Compound	Space group	Case	Theory	Density of states within about 0.2 eV of the Fermi level [states/eV per atom]
(010)-oriented orthorhombic V3W3Cr2 surface	Immm	10.7 Å thick layer	GAM	0.838